Simulation summary

Task: estimate the r2SCAN meta-GGA result for N trapped at a vacancy of Si in TaSi2 (P6222) (remark: not checked against measurements).
Answer: log10 of the vacancy-to-host-atom ratio at which half of the nitrogen is trapped at 100 °C -16.7, log10 of the vacancy-to-host-atom ratio at which half of the nitrogen is trapped at 400 °C -9.6 and log10 of the vacancy-to-host-atom ratio at which half of the nitrogen is trapped at 800 °C -6.2